reactant complex (RC) of the protolysis Nb(CH3O)3F2(g) + CH3OH(g) → Nb(CH3O)4F(g) + HF(g), singlet by ωB97X-D3(BJ) -> Nb-F distance (bond that the reaction breaks) 1.94 Å, Nb-F Mayer bond order (bond that the reaction breaks) 0.76, H-O distance (bond that the reaction breaks) 0.97 Å, H-O Mayer bond order (bond that the reaction breaks) 0.92, Nb-O distance (bond that the reaction forms) 2.34 Å, Nb-O Mayer bond order (bond that the reaction forms) 0.30